Computed values

1. niobium molybdenum sulfide NbMoS₄ [#164], +1.6% biaxial strain in the (0001) plane: PBE+D3(BJ) E_strained − E_unstrained 6.881 meV atom⁻¹, average in-plane normal stress (+ tensile, − compressive) 3.945 GPa
2. CaMgNH [#109], -0.75% biaxial strain in the (100) plane: PET-OMAD-S+D3(BJ) (machine-learned potential) E_strained − E_unstrained 0.712 meV atom⁻¹, average in-plane normal stress (+ tensile, − compressive) -1.226 GPa
3. HfZrTi₂Nb₂N₆ [#156], -1.2% biaxial strain in the (0001) plane: PBEsol (remark: doubtful) E_strained − E_unstrained 4.873 meV atom⁻¹
4. Si5GeN8 [Pm], -1.5% uniaxial strain along [100]: PBEsol E_strained − E_unstrained 2.333 meV atom⁻¹, applied uniaxial stress (σ > 0 for tension) -4.061 GPa
5. Ga6PN5 [P31m], +1.5% biaxial strain in the (0001) plane: GFN1-xTB (tight binding) E_strained − E_unstrained 3.828 meV atom⁻¹, average in-plane normal stress (+ tensile, − compressive) 2.742 GPa
6. wurtzite AlN [P63mc], +1.6% biaxial strain in the (10-10) plane: PET-MAD-S 1.6+D3(BJ) (machine-learned potential) E_strained − E_unstrained 6.640 meV atom⁻¹, average in-plane normal stress (+ tensile, − compressive) 6.318 GPa
7. SnSi₅Ge₆ [#6], +1.8% shear strain between [010] and [100]: PET-OMat-S (machine-learned potential) E_strained − E_unstrained 1.145 meV atom⁻¹, τ 0.879 GPa
8. Ta2VN3 [P-6], -2.25% biaxial strain in the (0001) plane: PBE E_strained − E_unstrained 23.73 meV atom⁻¹, average in-plane normal stress (+ tensile, − compressive) -15.61 GPa
9. GaAl₂AsSb₂ [#6], +0.75% shear strain between [010] and [100]: PET-OMat-S (machine-learned potential) E_strained − E_unstrained 0.216 meV atom⁻¹, τ 0.312 GPa
10. Fe₂Pt₂PdNi intermetallic [#8], +3.6% uniaxial strain along [100]: PET-OMat-S (machine-learned potential) E_strained − E_unstrained -1.204 meV atom⁻¹, applied uniaxial stress (σ > 0 for tension) 3.983 GPa
11. MgSc2Ga2 [P4/mbm], +1.5% biaxial strain in the (001) plane: PBEsol (remark: doubtful) E_strained − E_unstrained 1.622 meV atom⁻¹
12. indium gallium aluminum oxide InGaAl₂O₆ [#146], -1.2% biaxial strain in the (0001) plane: PBE+D3(BJ) E_strained − E_unstrained 4.462 meV atom⁻¹, average in-plane normal stress (+ tensile, − compressive) -6.043 GPa